F_O in amorphous In-Zn oxide (In:Zn = 1:2) (on O site, pre-defect bond distances to Zn/In/In = 1.88/2.03/2.05 Å, E_C − E_F = 0, w.r.t. ½F2 and ½O2) was studied in DFT (r2SCAN) (remark: a learned potential made the glass; not checked against measurements; one site in one model; in a larger cell the conduction band may take its electrons), where its charged-state formation energy (q = -1) equals 0.12 eV.

Within RPBE//r²SCAN+rVV10, TiCl4 adsorbed on bare W(110) (1.13 nm² cell) (remark: not checked against measurements) is found to have an adsorption energy for molecular (undissociated) adsorption, negative if favorable of -1.59 eV.

Within transition-state theory on rev-vdW-DF2//r²SCAN+rVV10, bis(ethylcyclopentadienyl)ruthenium adsorbed on a full inhibitor layer of 3-hexyne (bound by hexyne + H* → C6H11*; 3.0 per nm²), less one molecule per cell, on hydroxylated monoclinic ZrO2(-111) facet bearing 4.5 bridging OH groups per square nanometer (lateral cell area: 1.33 nm²) (remark: not checked against measurements; the reference layer relaxed to a lower form; with estimated vibrations) is found to have a log10(k_des/s⁻¹) for molecular desorption at 150 °C of 12.1.

Within scalar-relativistic r²SCAN, an isolated pair of neutral As and W atoms (lowest electronic state found, classical scattering by the repulsive part of the potential, by centre-of-mass energy) (remark: not checked against measurements) is found to have a diffusion cross section at 100 eV of 4.71 Å², a diffusion cross section at 300 eV of 3.01 Å², a diffusion cross section at 1000 eV of 1.69 Å² and a diffusion cross section at 3000 eV of 0.953 Å².

the gas-phase dissociative electron attachment e⁻ + MeNH2 → NHMe⁻ + H (parent molecule: methylamine) was studied in PBE0-D3(BJ)//ωB97X-D3(BJ) (remark: not checked against measurements), where its thermochemical threshold E_th(0 K) equals 3.78 eV.

Within PBE0-D3(BJ)/SMD//B3LYP-D4, the aqueous cleavage of the Si-N bond of Si(NH2)3-NHSiH3 (a cluster model of silicon nitride) by HO2⁻ (keeping its O-O bond) (3 added explicit waters, c(etchant) = 1 mol/L, along the associative path) (remark: this method missed its lab check; the change with temperature is unreliable; ωB97M-V's Si-N barriers are far below those from measured etch rates) is found to have a base-10 logarithm of the per-bond Eyring rate in s⁻¹ at 80 °C and an etchant concentration of 1 mol L⁻¹ of 2.9.

cyclo-CCCH2CH2CCCH2CH_ads at the Ir(211) surface was studied in r²SCAN+rVV10//rev-vdW-DF2 (remark: the same calculation in rev-vdW-DF2 missed its lab check), where its ΔE_form (ref. CH4(g) and H2(g)) equals 7.41 eV.

the aqueous half-reaction [MoOF4(H2O)]⁻ + e⁻ ⇌ [MoF4(OH)2]²⁻ was studied in ωB97M-V/SMD//B3LYP-D4 with no outer waters and a literature proton hydration energy (remark: this method missed its lab check; the method's mean absolute error on like measurements is 0.49 V), where its standard reduction potential vs. SHE equals -0.68 V.

The reaction Ru(chd)(CO)3 → Ru(chd)(CO)2* + CO* (Ru(chd)(CO)3 = tricarbonyl(1,3-cyclohexadiene)ruthenium) on pristine TiN(100) (lateral cell area: 1.16 nm²) was studied in RPBE//r²SCAN+rVV10 (remark: not checked against measurements), where its energy of the adsorbed products relative to the separated reactants, with surface annealing equals 0.99 eV.

Within optB88-vdW//rev-vdW-DF2, TiBr4* + AlCl3* -> AlBrCl3* + TiBr3* on γ-TiAl(110) with Al termination (remark: this method puts whole depositions too far uphill) is found to have a surface reaction energy ΔE, each adsorbate in its own cell of 0.62 eV.

Within r²SCAN+rVV10, tetragonal P42/nmc HfO2 with Al and Ta substituting 6.25% and 6.25% of the cations, respectively (relaxed lattice parameters and positions (zero stress), one Hf28Al2Ta2O64 SQS, no configurational averaging) (remark: the tetragonal cell is distorted, and is tetragonal only on average) is found to have an ECN of O of 3.0 and an average length of bonds to O of 2.085 Å.

Within r²SCAN+rVV10//rev-vdW-DF2, surface-bound Al(N(CH3)2)2(Me-amd) on NiAl(110) terminated by both aluminum and nickel atoms (Me-amd: N,N'-dimethylacetamidinate) (remark: the same calculation in rev-vdW-DF2 missed its lab check on binding energies) is found to have a harmonic-oscillator adsorption free energy at 10 Pa, 200 °C of -0.58 eV, a harmonic-oscillator adsorption free energy at 10 Pa, 300 °C of -0.18 eV and a harmonic-oscillator adsorption free energy at 10 Pa, 400 °C of 0.21 eV.

the reaction SiClOC(CH3)(CHC(CH3)(O))* → acac* + SiCl* on Sc/Si-terminated ScSi(010) (axes c < a < b) (acac: acetylacetonate) was studied in harmonic transition-state theory on optB88-vdW//rev-vdW-DF2 (remark: the same calculation in rev-vdW-DF2 missed its lab check on barriers; the program warned about an electronic state; a bond is so stretched that an adsorbate may be little more than its pieces; the path may rise further; only an estimate, as no saddle converged; further bonds break past the saddle), where its common logarithm of the rate constant of the back reaction in s⁻¹ per site, at 300 °C and unit coverages equals 6.5.

the gas-phase dissociative ionization e⁻ + Al(SiMe3)Cl → AlCl⁺ + SiMe3 + 2 e⁻ was studied in r²SCAN-D4//ωB97X-D3(BJ) (remark: not checked against measurements), where its thermochemical threshold E_th(0 K) equals 10.20 eV.

An O atom (in ClMoO2; bonded to Mo; accepting an H bond from O; one of 2 alike) of the adsorbed product of the step O-H* + MoO2Cl2 → O-MoO2Cl* + HCl on dimer-reconstructed Si0.5Ge0.5(100) bearing OH on Si and H on Ge in all dimers, in an alternating left-right pattern along the row (coverage 0.82 × 10¹⁴ cm⁻²) was studied in r²SCAN on r²SCAN+rVV10 geometries (remark: one random arrangement of the alloy; the product may have lower forms), where its initial-state Bader charge of O (no core hole) equals -0.85 e.

Within r²SCAN on HSE06 geometries, N on O's site in θ-Al2O3 in C2/m (charge +2, spin 1/2, on the O site with 3 Al at a mean 1.83 Å, about C1 symmetry, nucleus: Al with 5 O at 1.85 to 2.01 Å and 1 N at 2.08 Å, 2.08 Å from the atom with the most spin) (remark: the isotropic part lacks core polarization) is found to have an isotropic hyperfine parameter a for ²⁷Al of -15.4 MHz and an axial part b of the aluminum-27 hyperfine interaction (A∥ = A_iso + 2b) of 1.09 MHz.

An O atom (bonded to 2 In and 1 Ga; 3.32 Å from the defect) at an O vacancy (charge 0; the missing O was bonded to 1 In, 2 Ga and 1 Zn; nearest metals Ga at 1.5 Å, Ga at 1.7 Å, Zn at 2.2 Å, In at 2.4 Å and Ga at 3.5 Å) in amorphous-phase InGaZnO4 was studied in HSE06 on r²SCAN geometries (remark: such values missed their lab check; a learned potential made the glass; the sign means little, as η is near 1), where its oxygen-17 quadrupolar coupling C_Q equals -4.35 MHz.

a pair of neutral P and Nb atoms in vacuum (spin-polarized (unrestricted), lowest state found) was studied in scalar-relativistic r²SCAN, where its net unpaired electron count at an internuclear distance of 0.2 Å equals 0.00, its net unpaired electron count at an internuclear distance of 0.25 Å equals 2, its net unpaired electron count at an internuclear distance of 0.3 Å equals 2, its net unpaired electron count at an internuclear distance of 0.35 Å equals 2, its net unpaired electron count at an internuclear distance of 0.4 Å equals 2 and its net unpaired electron count at an internuclear distance of 0.45 Å equals 0.00.

Within PBE0-D3(BJ)//ωB97X-D3(BJ), the gas-phase dissociation Ti(MeCp)F3 → Ti(MeCp)F2 + F (remark: not checked against measurements) is found to have a bond dissociation energy D_0 of 5.22 eV.

Within rev-vdW-DF2, CH3C(CH2)CH2 adsorbate on RuAl(100), Al-terminated is found to have a shortest C–Al bond length between adsorbate and surface of 2.21 Å and a r_max(C–C), adsorbate-internal bonds of 1.50 Å.

Within r²SCAN-D4/SMD//B3LYP-D4 with 12 explicit outer waters, the dissociation of aqueous [NbO(O2)(OH)(H2O)3] into H⁺ and [NbO(O2)(OH)2(H2O)2]⁻ (ligand, in any protonation state: peroxide) (remark: the same calculation in ωB97M-V/SMD missed its lab check; the method's mean absolute error on like measurements is 2.6 log units) is found to have a dissociation constant (pKa, 25 °C) of 4.6.

F loss from SiF2I2* to give SiFI2* and F* on Si-terminated C49-TiSi2(021) (a axis shortest, b axis longest) was studied in harmonic transition-state theory on r²SCAN+rVV10//rev-vdW-DF2 (remark: the same calculation in rev-vdW-DF2 missed its lab check on barriers; the path may rise further; only an estimate, as no saddle converged), where its log10 of the rate constant of the forward reaction in s⁻¹ at 200 °C equals 5.5, its log10 of the rate constant of the forward reaction in s⁻¹ at 300 °C equals 6.7, its log10 of the rate constant of the forward reaction in s⁻¹ at 400 °C equals 7.6, its common logarithm of the rate constant of the back reaction in s⁻¹ per site, at 300 °C and unit coverages equals 0.4 and its log10 of the reaction probability per incident gas molecule at 300 °C equals -6.8.

Within r²SCAN+rVV10//rev-vdW-DF2, *CH3N(C)CH3 → *CH3N(C)CH2 + *H on the Al/Co-terminated CoAl(110) facet (remark: not checked against measurements; the slab's lower magnetic state isn't used) is found to have a surface reaction energy ΔE, each adsorbate in its own cell of 0.26 eV.

Within hybrid DFT (HSE06), interstitial Ti in monoclinic HfO2 in P21/c (net spin 1 μB at charge -1 and 0 μB at charge -2) (remark: such values missed their lab check) is found to have an E_rel (q = -1, from the q = -2 geometry) of 0.69 eV, a dimensionless Huang–Rhys coupling constant S for the defect relaxing in charge state -1 from its charge -2 geometry of 21, a 1D effective phonon energy ħΩ, charge -1, -1/-2 CCD of 23 meV, an E_rel (q = -2, from the q = -1 geometry) of 0.66 eV, a dimensionless Huang–Rhys coupling constant S for the defect relaxing in charge state -2 from its charge -1 geometry of 20 and a 1D effective phonon energy ħΩ, charge -2, -1/-2 CCD of 23 meV.